Relaxed structures from a DFT study of BH2 adsorbed on Ru(0001) precovered with 3.1 Me-amd per nm²

They can include metastable forms and reference structures, such as a clean host or a free molecule. Learned potentials proposed many of the starting structures, and made any amorphous part.

A slab (BC20H47N10Ru100), relaxed in rev-vdW-DF2 with the first 50 atoms held:
178
Lattice="13.5531 0 0 -6.7765 11.7373 0 0 0 25" pbc="T T F"
Ru 0 1.565 6
Ru 2.711 1.565 6
Ru 5.421 1.565 6
Ru 8.132 1.565 6
Ru 10.842 1.565 6
Ru -1.355 3.912 6
Ru 1.355 3.912 6
Ru 4.066 3.912 6
Ru 6.777 3.912 6
Ru 9.487 3.912 6
Ru -2.711 6.26 6
Ru 0 6.26 6
Ru 2.711 6.26 6
Ru 5.421 6.26 6
Ru 8.132 6.26 6
Ru -4.066 8.607 6
Ru -1.355 8.607 6
Ru 1.355 8.607 6
Ru 4.066 8.607 6
Ru 6.776 8.607 6
Ru -5.421 10.955 6
Ru -2.711 10.955 6
Ru 0 10.955 6
Ru 2.711 10.955 6
Ru 5.421 10.955 6
Ru 1.355 0.782 8.138
Ru 4.066 0.782 8.138
Ru 6.777 0.782 8.138
Ru 9.487 0.782 8.138
Ru 12.198 0.782 8.138
Ru 0 3.13 8.138
Ru 2.711 3.13 8.138
Ru 5.421 3.13 8.138
Ru 8.132 3.13 8.138
Ru 10.843 3.13 8.138
Ru -1.355 5.477 8.138
Ru 1.355 5.477 8.138
Ru 4.066 5.477 8.138
Ru 6.777 5.477 8.138
Ru 9.487 5.477 8.138
Ru -2.711 7.825 8.138
Ru 0 7.825 8.138
Ru 2.711 7.825 8.138
Ru 5.421 7.825 8.138
Ru 8.132 7.825 8.138
Ru -4.066 10.172 8.138
Ru -1.355 10.172 8.138
Ru 1.355 10.172 8.138
Ru 4.066 10.172 8.138
Ru 6.777 10.172 8.138
Ru 0.012 6.245 10.237
Ru 0.007 1.572 10.275
Ru 2.711 1.572 10.27
Ru 5.43 1.57 10.272
Ru 8.131 1.573 10.278
Ru 10.847 1.568 10.26
Ru -1.352 3.908 10.274
Ru 1.358 3.902 10.284
Ru 4.065 3.905 10.278
Ru 6.782 3.91 10.283
Ru 9.48 3.915 10.283
Ru -2.71 6.261 10.272
Ru 2.684 6.266 10.275
Ru 5.429 6.27 10.274
Ru 8.138 6.263 10.266
Ru -4.076 8.595 10.295
Ru -1.359 8.607 10.262
Ru 1.352 8.589 10.262
Ru 4.054 8.608 10.278
Ru 6.768 8.607 10.304
Ru -5.418 10.947 10.285
Ru -2.717 10.951 10.265
Ru -0.006 10.966 10.274
Ru 2.71 10.961 10.263
Ru 5.43 10.957 10.27
Ru 1.361 0.775 12.304
Ru 4.084 0.793 12.294
Ru 9.521 0.794 12.299
Ru 12.188 0.806 12.303
Ru 10.859 3.132 12.312
Ru 5.412 3.15 12.318
Ru -1.34 5.485 12.309
Ru 1.339 5.495 12.321
Ru 4.079 5.453 12.293
Ru 6.785 5.455 12.312
Ru 9.502 5.465 12.313
Ru -0.046 7.781 12.349
Ru -1.349 10.19 12.297
Ru 1.343 10.171 12.329
Ru 6.785 0.792 12.403
Ru 0.022 3.134 12.42
Ru 2.718 3.127 12.408
Ru 8.14 3.12 12.429
Ru -2.704 7.815 12.406
Ru 5.351 7.832 12.371
Ru 8.071 7.819 12.407
Ru -4.006 10.159 12.375
Ru 4.053 10.22 12.376
Ru 6.793 10.19 12.396
Ru 2.749 7.794 12.48
B 1.158 8.61 13.845
H 1.286 9.965 14.033
N 4.077 7.821 14.267
H 4.493 5.744 14.352
N -3.563 10.142 14.437
N 6.894 0.907 14.498
N 8.227 2.815 14.524
N 0.257 3.144 14.513
N 2.588 3.162 14.506
N 7.63 7.913 14.459
N -2.691 7.996 14.502
N 3.862 10.128 14.463
N 6.904 10.118 14.482
H 2.104 0.166 14.592
H 12.742 0.242 14.638
H 4.664 2.879 14.629
H 7.558 5.828 14.584
H -1.015 10.891 14.617
H 3.846 0.408 14.695
H 10.409 0.463 14.666
H 11.757 2.817 14.658
H 9.639 4.351 14.657
H -2.045 6.019 14.668
C 4.122 6.561 15.014
H 1.09 8.27 15.014
C 3.843 8.947 15.037
C -3.751 11.459 15.003
C 7.317 9.027 15.129
C -2.975 9.146 15.119
C 7.561 1.853 15.172
C 1.423 3.209 15.167
C 7.804 6.693 15.229
C 3.383 11.278 15.221
C -0.961 3.115 15.314
C 3.813 3.1 15.298
C 9.078 3.685 15.332
C -2.05 6.939 15.276
H 2.286 11.236 15.322
C 6.493 11.259 15.287
C -0.493 11.589 15.291
H 3.13 6.263 15.399
H -0.998 7.18 15.517
H 8.849 6.558 15.558
H 0.563 0.067 15.741
H -1.21 4.105 15.739
H 4.042 4.051 15.813
H 4.858 6.596 15.84
H 0.257 10.991 15.846
H 9.817 3.109 15.919
H 5.551 0.236 16.021
H 8.501 4.318 16.029
H 3.78 2.3 16.061
H -0.909 2.38 16.14
H 7.139 6.639 16.11
H 5.813 10.969 16.103
H -3.824 11.488 16.106
H -2.589 6.711 16.216
H 3.827 11.354 16.229
C 3.501 8.843 16.506
C 7.437 9.053 16.64
C -2.572 9.287 16.572
C 7.544 1.801 16.686
C 1.417 3.34 16.677
H -1.484 9.143 16.666
H 2.537 9.34 16.688
H 3.415 7.813 16.859
H 2.338 3.805 17.044
H 0.572 3.952 17.015
H 8.18 8.33 16.992
H 7.743 10.048 16.988
H -2.823 10.26 17.001
H 8.067 0.905 17.06
H 6.508 1.736 17.052
H 8.005 2.677 17.146
H 6.48 8.812 17.134
H 4.255 9.359 17.123
H 1.325 2.353 17.166
H -3.049 8.512 17.19

A slab (BC20H47N10Ru100), relaxed in rev-vdW-DF2 with the first 50 atoms held:
178
Lattice="13.5531 0 0 -6.7765 11.7373 0 0 0 25" pbc="T T F"
Ru 0 1.565 6
Ru 2.711 1.565 6
Ru 5.421 1.565 6
Ru 8.132 1.565 6
Ru 10.842 1.565 6
Ru -1.355 3.912 6
Ru 1.355 3.912 6
Ru 4.066 3.912 6
Ru 6.777 3.912 6
Ru 9.487 3.912 6
Ru -2.711 6.26 6
Ru 0 6.26 6
Ru 2.711 6.26 6
Ru 5.421 6.26 6
Ru 8.132 6.26 6
Ru -4.066 8.607 6
Ru -1.355 8.607 6
Ru 1.355 8.607 6
Ru 4.066 8.607 6
Ru 6.776 8.607 6
Ru -5.421 10.955 6
Ru -2.711 10.955 6
Ru 0 10.955 6
Ru 2.711 10.955 6
Ru 5.421 10.955 6
Ru 1.355 0.782 8.138
Ru 4.066 0.782 8.138
Ru 6.777 0.782 8.138
Ru 9.487 0.782 8.138
Ru 12.198 0.782 8.138
Ru 0 3.13 8.138
Ru 2.711 3.13 8.138
Ru 5.421 3.13 8.138
Ru 8.132 3.13 8.138
Ru 10.843 3.13 8.138
Ru -1.355 5.477 8.138
Ru 1.355 5.477 8.138
Ru 4.066 5.477 8.138
Ru 6.777 5.477 8.138
Ru 9.487 5.477 8.138
Ru -2.711 7.825 8.138
Ru 0 7.825 8.138
Ru 2.711 7.825 8.138
Ru 5.421 7.825 8.138
Ru 8.132 7.825 8.138
Ru -4.066 10.172 8.138
Ru -1.355 10.172 8.138
Ru 1.355 10.172 8.138
Ru 4.066 10.172 8.138
Ru 6.777 10.172 8.138
Ru 5.422 1.547 10.284
Ru 0.002 1.563 10.262
Ru 2.714 1.565 10.264
Ru 8.131 1.565 10.275
Ru 10.843 1.562 10.264
Ru -1.367 3.929 10.267
Ru 1.366 3.906 10.265
Ru 4.054 3.89 10.27
Ru 6.784 3.918 10.265
Ru 9.495 3.919 10.274
Ru -2.717 6.257 10.293
Ru -0.021 6.261 10.251
Ru 2.697 6.259 10.254
Ru 5.442 6.265 10.267
Ru 8.138 6.255 10.284
Ru -4.063 8.61 10.272
Ru -1.351 8.616 10.29
Ru 1.35 8.605 10.274
Ru 4.079 8.603 10.282
Ru 6.769 8.602 10.278
Ru -5.419 10.949 10.262
Ru -2.701 10.963 10.292
Ru 0.002 10.954 10.285
Ru 2.713 10.951 10.264
Ru 5.423 10.951 10.269
Ru 9.515 0.8 12.305
Ru 12.176 0.801 12.3
Ru -0.025 3.101 12.3
Ru 5.488 3.141 12.298
Ru 8.14 3.128 12.313
Ru 10.839 3.096 12.312
Ru 4.075 5.447 12.336
Ru 6.779 5.449 12.318
Ru 1.402 5.455 12.336
Ru 2.699 7.818 12.3
Ru -2.707 7.857 12.312
Ru -4.06 10.18 12.301
Ru 1.388 10.152 12.303
Ru 6.789 10.188 12.297
Ru 1.325 0.774 12.39
Ru 4.001 0.817 12.377
Ru 6.803 0.77 12.406
Ru -1.312 5.469 12.402
Ru 9.474 5.491 12.42
Ru 0.027 7.797 12.395
Ru 5.402 7.819 12.4
Ru 8.155 7.833 12.374
Ru -1.342 10.198 12.416
Ru 4.074 10.16 12.411
Ru 2.723 3.115 12.499
B 2.7 4.871 13.904
H 3.984 5.292 14.052
N 3.42 1.937 14.262
H 5.367 2.806 14.361
H -0.953 3.302 14.389
N -0.67 5.387 14.428
N 8.384 7.855 14.444
N 6.889 0.524 14.496
N 1.354 0.905 14.476
N 9.273 5.713 14.511
N 0.168 7.56 14.472
N 5.153 7.865 14.495
N 4.154 9.969 14.506
N -1.34 10.443 14.513
H 8.478 1.874 14.605
H 1.079 9.442 14.611
H 7.078 9.471 14.561
H 6.272 11.706 14.627
H 10.339 0.228 14.67
H 9.929 3.74 14.729
H 6.274 6.098 14.67
H -2.58 8.765 14.654
C 4.511 2.55 15.026
C 2.375 1.499 15.052
C -0.607 4.087 15.097
H 2.384 4.794 15.079
C -0.141 6.425 15.101
C 8.936 6.852 15.133
C 7.953 9.072 15.107
H -4.826 9.86 15.087
C 0.988 8.516 15.202
C 4.571 8.875 15.155
C -0.651 11.385 15.165
C 0.205 0.499 15.281
C 7.704 1.456 15.27
C 5.65 6.752 15.3
C -2.146 9.533 15.314
C 3.616 11.066 15.304
H 0.422 3.843 15.414
C 9.616 4.582 15.364
H 2.009 8.117 15.354
H 4.202 3.484 15.523
H -0.321 1.37 15.712
H 7.118 2.312 15.659
H 4.829 6.127 15.699
H 2.593 10.854 15.665
H 4.922 1.853 15.769
H -2.983 10.057 15.813
H -1.28 4.003 15.97
H 8.745 4.249 15.963
H 8.221 0.976 16.119
H 10.442 4.807 16.058
H 6.269 7.095 16.148
H -1.56 9.01 16.091
H -6.289 11.552 16.101
H 0.575 8.788 16.19
H 7.626 8.915 16.151
H 4.253 11.313 16.174
C 2.421 1.748 16.538
C 0.159 6.302 16.579
C 9.211 6.976 16.617
H 2.566 2.822 16.738
H 1.246 6.213 16.746
C 4.39 8.77 16.657
C -0.722 11.44 16.68
H -3.309 6.662 16.831
H 3.265 1.218 17.007
H 1.501 1.431 17.036
H -0.325 5.432 17.032
H 4.172 7.736 16.952
H -4.456 8.002 16.979
H 3.568 9.401 17.012
H -1.731 11.197 17.036
H 6.325 0.688 17.071
H -0.182 7.197 17.119
H -0.036 10.704 17.136
H 8.547 6.324 17.209
H 5.305 9.079 17.193

A slab (BC20H47N10Ru100), relaxed in rev-vdW-DF2 with the first 50 atoms held:
178
Lattice="13.5531 0 0 -6.7765 11.7373 0 0 0 25" pbc="T T F"
Ru 0 1.565 6
Ru 2.711 1.565 6
Ru 5.421 1.565 6
Ru 8.132 1.565 6
Ru 10.842 1.565 6
Ru -1.355 3.912 6
Ru 1.355 3.912 6
Ru 4.066 3.912 6
Ru 6.777 3.912 6
Ru 9.487 3.912 6
Ru -2.711 6.26 6
Ru 0 6.26 6
Ru 2.711 6.26 6
Ru 5.421 6.26 6
Ru 8.132 6.26 6
Ru -4.066 8.607 6
Ru -1.355 8.607 6
Ru 1.355 8.607 6
Ru 4.066 8.607 6
Ru 6.776 8.607 6
Ru -5.421 10.955 6
Ru -2.711 10.955 6
Ru 0 10.955 6
Ru 2.711 10.955 6
Ru 5.421 10.955 6
Ru 1.355 0.782 8.138
Ru 4.066 0.782 8.138
Ru 6.777 0.782 8.138
Ru 9.487 0.782 8.138
Ru 12.198 0.782 8.138
Ru 0 3.13 8.138
Ru 2.711 3.13 8.138
Ru 5.421 3.13 8.138
Ru 8.132 3.13 8.138
Ru 10.843 3.13 8.138
Ru -1.355 5.477 8.138
Ru 1.355 5.477 8.138
Ru 4.066 5.477 8.138
Ru 6.777 5.477 8.138
Ru 9.487 5.477 8.138
Ru -2.711 7.825 8.138
Ru 0 7.825 8.138
Ru 2.711 7.825 8.138
Ru 5.421 7.825 8.138
Ru 8.132 7.825 8.138
Ru -4.066 10.172 8.138
Ru -1.355 10.172 8.138
Ru 1.355 10.172 8.138
Ru 4.066 10.172 8.138
Ru 6.777 10.172 8.138
Ru 0.012 6.245 10.237
Ru 0.007 1.572 10.275
Ru 2.711 1.572 10.269
Ru 5.43 1.569 10.271
Ru 8.13 1.573 10.278
Ru 10.847 1.568 10.26
Ru -1.352 3.907 10.274
Ru 1.358 3.901 10.283
Ru 4.065 3.905 10.278
Ru 6.781 3.91 10.282
Ru 9.48 3.915 10.282
Ru -2.71 6.261 10.272
Ru 2.684 6.267 10.274
Ru 5.429 6.27 10.273
Ru 8.138 6.264 10.266
Ru -4.076 8.595 10.296
Ru -1.359 8.607 10.262
Ru 1.352 8.589 10.263
Ru 4.054 8.608 10.278
Ru 6.769 8.606 10.304
Ru -5.418 10.947 10.285
Ru -2.718 10.952 10.265
Ru -0.006 10.967 10.274
Ru 2.71 10.961 10.263
Ru 5.43 10.957 10.27
Ru 1.362 0.775 12.304
Ru 4.083 0.793 12.294
Ru 9.521 0.794 12.299
Ru 12.188 0.806 12.304
Ru 5.412 3.15 12.319
Ru 10.858 3.133 12.311
Ru -1.34 5.485 12.309
Ru 1.339 5.495 12.321
Ru 4.079 5.453 12.292
Ru 6.785 5.455 12.312
Ru 9.502 5.465 12.313
Ru -0.046 7.781 12.35
Ru -1.349 10.191 12.297
Ru 1.343 10.171 12.33
Ru 6.786 0.793 12.404
Ru 0.022 3.133 12.42
Ru 2.718 3.127 12.408
Ru 8.14 3.121 12.425
Ru -2.704 7.815 12.406
Ru 5.351 7.831 12.371
Ru 8.071 7.819 12.409
Ru -4.007 10.16 12.376
Ru 4.052 10.219 12.378
Ru 6.792 10.19 12.395
Ru 2.749 7.795 12.48
B 1.16 8.608 13.845
H 1.283 9.965 14.033
H 4.458 5.732 14.344
N 4.081 7.819 14.268
N -3.567 10.138 14.438
N 6.903 0.905 14.503
N 8.237 2.812 14.515
N 0.257 3.147 14.512
N 2.587 3.162 14.506
N 7.629 7.917 14.461
N -2.691 7.994 14.501
N 3.858 10.126 14.465
N 6.898 10.121 14.48
H 2.094 0.158 14.589
H 12.705 0.23 14.635
H 4.662 2.871 14.632
H 7.549 5.834 14.593
H -1.044 10.915 14.595
H 3.832 0.405 14.729
H 10.341 0.454 14.655
H 11.756 2.821 14.657
H 9.583 4.405 14.67
H -2.046 6.016 14.668
C 4.12 6.558 15.013
H 1.097 8.269 15.015
C 3.86 8.945 15.041
C -3.767 11.45 15.013
C 7.315 9.033 15.129
C -2.975 9.143 15.118
C 7.589 1.839 15.169
C 1.422 3.213 15.167
C 7.802 6.699 15.234
C 3.368 11.267 15.229
C -0.963 3.119 15.313
C 3.812 3.099 15.3
C 9.062 3.696 15.331
C -2.047 6.938 15.274
C 6.48 11.263 15.281
C -0.501 11.584 15.281
H 3.132 6.28 15.422
H 2.279 11.19 15.378
H -0.992 7.178 15.509
H 8.848 6.56 15.558
H 0.547 0.091 15.715
H -1.212 4.11 15.737
H 4.044 4.051 15.811
H 4.877 6.575 15.819
H 0.235 10.954 15.816
H 9.835 3.139 15.892
H 5.55 0.235 16.017
H 3.775 2.303 16.067
H -0.911 2.385 16.139
H 8.468 4.275 16.061
H 7.143 6.65 16.119
H 5.819 10.969 16.111
H -3.865 11.467 16.115
H -2.581 6.713 16.217
H 3.849 11.373 16.216
C 3.551 8.845 16.517
C 7.438 9.062 16.64
C -2.565 9.286 16.569
C 7.663 1.82 16.683
C 1.417 3.353 16.676
H -1.478 9.13 16.659
H 2.541 9.245 16.702
H 3.58 7.824 16.902
H 8.701 1.674 17.02
H 2.335 3.826 17.039
H 0.569 3.963 17.011
H 8.185 8.343 16.991
H 7.741 10.059 16.985
H -2.803 10.264 16.994
H 7.053 1.032 17.129
H 7.33 2.785 17.096
H 6.484 8.819 17.139
H 4.253 9.457 17.106
H 1.331 2.369 17.171
H -3.047 8.52 17.194

A slab (BC20H47N10Ru100), relaxed in rev-vdW-DF2 with the first 50 atoms held:
178
Lattice="13.5531 0 0 -6.7765 11.7373 0 0 0 25" pbc="T T F"
Ru 0 1.565 6
Ru 2.711 1.565 6
Ru 5.421 1.565 6
Ru 8.132 1.565 6
Ru 10.842 1.565 6
Ru -1.355 3.912 6
Ru 1.355 3.912 6
Ru 4.066 3.912 6
Ru 6.777 3.912 6
Ru 9.487 3.912 6
Ru -2.711 6.26 6
Ru 0 6.26 6
Ru 2.711 6.26 6
Ru 5.421 6.26 6
Ru 8.132 6.26 6
Ru -4.066 8.607 6
Ru -1.355 8.607 6
Ru 1.355 8.607 6
Ru 4.066 8.607 6
Ru 6.776 8.607 6
Ru -5.421 10.955 6
Ru -2.711 10.955 6
Ru 0 10.955 6
Ru 2.711 10.955 6
Ru 5.421 10.955 6
Ru 1.355 0.782 8.138
Ru 4.066 0.782 8.138
Ru 6.777 0.782 8.138
Ru 9.487 0.782 8.138
Ru 12.198 0.782 8.138
Ru 0 3.13 8.138
Ru 2.711 3.13 8.138
Ru 5.421 3.13 8.138
Ru 8.132 3.13 8.138
Ru 10.843 3.13 8.138
Ru -1.355 5.477 8.138
Ru 1.355 5.477 8.138
Ru 4.066 5.477 8.138
Ru 6.777 5.477 8.138
Ru 9.487 5.477 8.138
Ru -2.711 7.825 8.138
Ru 0 7.825 8.138
Ru 2.711 7.825 8.138
Ru 5.421 7.825 8.138
Ru 8.132 7.825 8.138
Ru -4.066 10.172 8.138
Ru -1.355 10.172 8.138
Ru 1.355 10.172 8.138
Ru 4.066 10.172 8.138
Ru 6.777 10.172 8.138
Ru 0.012 6.245 10.237
Ru 0.007 1.572 10.275
Ru 2.711 1.572 10.269
Ru 5.43 1.57 10.271
Ru 8.131 1.573 10.278
Ru 10.847 1.568 10.26
Ru -1.352 3.907 10.274
Ru 1.358 3.901 10.283
Ru 4.065 3.905 10.278
Ru 6.782 3.91 10.283
Ru 9.479 3.915 10.283
Ru -2.71 6.261 10.272
Ru 2.684 6.266 10.274
Ru 5.429 6.27 10.274
Ru 8.138 6.264 10.267
Ru -4.076 8.595 10.296
Ru -1.36 8.607 10.262
Ru 1.351 8.589 10.263
Ru 4.054 8.608 10.278
Ru 6.768 8.606 10.304
Ru -5.418 10.946 10.285
Ru -2.718 10.952 10.265
Ru -0.006 10.966 10.273
Ru 2.71 10.961 10.262
Ru 5.43 10.957 10.27
Ru 1.363 0.775 12.304
Ru 4.083 0.793 12.293
Ru 9.521 0.794 12.299
Ru 12.188 0.805 12.303
Ru 5.412 3.15 12.319
Ru 10.858 3.132 12.312
Ru -1.34 5.485 12.309
Ru 1.338 5.495 12.321
Ru 4.079 5.453 12.292
Ru 6.785 5.455 12.312
Ru 9.502 5.465 12.313
Ru -0.046 7.781 12.349
Ru -1.349 10.191 12.297
Ru 1.342 10.17 12.329
Ru 6.785 0.792 12.402
Ru 0.022 3.133 12.419
Ru 2.718 3.127 12.408
Ru 8.14 3.12 12.429
Ru -2.704 7.814 12.405
Ru 5.351 7.831 12.371
Ru 8.07 7.82 12.409
Ru -4.006 10.161 12.377
Ru 4.051 10.219 12.376
Ru 6.792 10.191 12.394
Ru 2.749 7.795 12.48
B 1.159 8.608 13.845
H 1.281 9.965 14.032
H 4.465 5.735 14.346
N 4.079 7.82 14.268
N -3.567 10.136 14.44
N 6.896 0.906 14.496
N 8.229 2.814 14.525
N 0.255 3.145 14.512
N 2.585 3.162 14.506
N 7.627 7.92 14.461
N -2.691 7.992 14.5
N 3.858 10.127 14.463
N 6.896 10.124 14.479
H 2.097 0.158 14.586
H 12.706 0.234 14.629
H 4.66 2.87 14.632
H 7.552 5.836 14.592
H -1.057 10.921 14.615
H 10.359 0.458 14.655
H 11.755 2.815 14.658
H 9.611 4.377 14.656
H -2.055 6.012 14.669
H 3.832 0.398 14.764
C 4.12 6.56 15.014
H 1.094 8.269 15.014
C 3.854 8.946 15.04
C -3.774 11.444 15.024
C 7.311 9.034 15.129
C -2.974 9.141 15.119
C 7.569 1.847 15.171
C 1.42 3.212 15.167
C 7.803 6.702 15.234
C 3.367 11.271 15.222
C -0.964 3.115 15.313
C 3.81 3.099 15.3
C 9.069 3.696 15.331
C -2.049 6.935 15.274
H 2.275 11.203 15.348
C 6.476 11.266 15.279
C -0.499 11.593 15.287
H 3.132 6.277 15.418
H -0.992 7.17 15.502
H 8.849 6.566 15.557
H 0.543 0.092 15.716
H -1.215 4.106 15.736
H 4.043 4.052 15.81
H 4.873 6.581 15.824
H 0.246 10.964 15.812
H 9.826 3.133 15.907
H 5.574 0.248 16.042
H 8.484 4.312 16.037
H 3.772 2.303 16.067
H -0.911 2.382 16.14
H 7.143 6.651 16.118
H 5.81 10.973 16.105
H -3.895 11.447 16.124
H -2.579 6.715 16.22
H 3.83 11.369 16.219
C 3.535 8.846 16.513
C 7.427 9.062 16.64
C -2.561 9.285 16.568
C 7.556 1.787 16.686
C 1.415 3.35 16.676
H -1.476 9.111 16.658
H 2.53 9.26 16.692
H 3.546 7.823 16.894
H 7.974 0.835 17.049
H 2.333 3.822 17.04
H 0.567 3.961 17.011
H 8.18 8.349 16.992
H 7.72 10.061 16.989
H -2.78 10.27 16.987
H 6.519 1.837 17.055
H 6.474 8.808 17.133
H 4.242 9.445 17.109
H 1.326 2.366 17.17
H 8.115 2.6 17.15
H -3.056 8.531 17.199
